First-principles data

tetragonal moly disilicide (space group I4/mmm, tetragonal), decohesion at a (001) layer of niobium atoms substituting for molybdenum, C11b structure, 2.44 Nb per nm² or 1 per 4 primitive cells of the plane, neutral cell, cut between atomic planes 1.33 Å apart, with Si outermost on both sides, with Nb in the crystal before cleaving; r²SCAN; Nb Bader charge 0.74 e; minimum Nb-Si distance 2.63 angstrom; expansion perpendicular to the sheet 0.05 angstrom
single interstitial Nb atom in a-Ta50Si20N30, optimized from starting points in the largest free-volume pockets, avg. over sites; r²SCAN (remark: a learned potential made the glass); Bader partial charge of niobium at the transition state of the lowest-activation-energy hop 0.90 e; Bader volume of Nb at the saddle point of the lowest-barrier hop 14.6 Å3; m_Nb at the transition state (TS) of the lowest-barrier hop 0 Bohr magnetons; nearest-neighbour distance of Nb at the saddle point of the lowest-barrier hop 2.15 angstrom
tetragonal tungsten silicide (space group I4/mmm, tetragonal), Nb on the Si site; r²SCAN; Nb Bader charge 1.02 e; μ(Nb) 0 Bohr magnetons; relaxation volume 9.3 Å3; minimum Nb-Si distance 2.63 angstrom; minimum Nb-W distance 2.65 angstrom
one Nb atom on free-standing monolayer 1T-HfS2 with one S vacancy in the upper face, where it lands from above; r²SCAN+rVV10; net Bader charge of Nb 0.49 e; Nb magnetic moment (Hirshfeld) 0.72 Bohr magnetons; total magnetic moment 1 Bohr magnetons; shortest Nb-S distance 2.41 angstrom; shortest Nb-Hf distance 2.88 angstrom
W2C (space group P-31m), Nb on W's site; r²SCAN; Nb Bader charge 1.33 e; μ(Nb) 0 Bohr magnetons; relaxation volume 1.9 Å3; minimum Nb-C distance 2.14 angstrom
single interstitial Nb atom in a-Ti47N33O20, optimized from starting points in the largest free-volume pockets, avg. over sites; r²SCAN (remark: a learned potential made the glass); Bader partial charge of niobium at the transition state of the lowest-activation-energy hop 1.40 e; Bader volume of Nb at the saddle point of the lowest-barrier hop 14.3 Å3; m_Nb at the transition state (TS) of the lowest-barrier hop 0.1 Bohr magnetons; nearest-neighbour distance of Nb at the saddle point of the lowest-barrier hop 2.03 angstrom
amorphous SiO2 surface with OH at an areal density of 4.1 nm⁻², Nb atom (in Cl3Nb; bonded to 3 Cl, and to 2 O of the surface) of the adsorbed product of the step O-H* + O-NbCl4* → (O)2NbCl3* + HCl (earlier: NbCl5 binds at O-H and loses Cl as HCl), adsorbate coverage of 0.69 per nm²; r²SCAN on r²SCAN+rVV10 geometries (remark: one small patch, and a learned potential made the glass; the surface is metastable, as it has a lower form; the product may have lower forms; less sure, as electrons probably drifted into a level that the hole pulls down); Bader charge of Nb with the core hole (hole charge included) 2.39 e; core-hole-induced increase in the adsorbate's Bader electron count (overestimates CT) 0.52
hexagonal molybdenum monophosphide (space group P-6m2, hexagonal), vacancy-assisted Nb migration, substitutional on the Mo site, paired with V_Mo; r²SCAN (remark: a structure wasn't relaxed in its final electronic state); Bader charge on Nb at the saddle point 1.27 e; magnetic moment of Nb at the transition state 0.01 Bohr magnetons; relaxation volume at the saddle point 7.1 Å3; shortest Nb-P interatomic distance at the saddle point 2.46 angstrom; shortest Nb-Mo interatomic distance at the saddle point 3.18 angstrom
single Nb atom on unsupported 1H-phase WS2 monolayer with a pore left by removing one W and its full shell of six S, relaxed adsorption geometry; r²SCAN+rVV10; net Bader charge of Nb 1.05 e; Nb magnetic moment (Hirshfeld) 0.07 Bohr magnetons; total magnetic moment 1 Bohr magnetons; shortest Nb-S distance 2.44 angstrom; shortest Nb-W distance 2.89 angstrom
niobium in place of an copper atom in amorphous Cu50Zr50, average over sites; r²SCAN (remark: a learned potential made the glass); net Bader charge of Nb -0.97 e; volume of the Bader basin of Nb 22.9 Å3; Nb magmom 0 Bohr magnetons; dNN of Nb 2.60 angstrom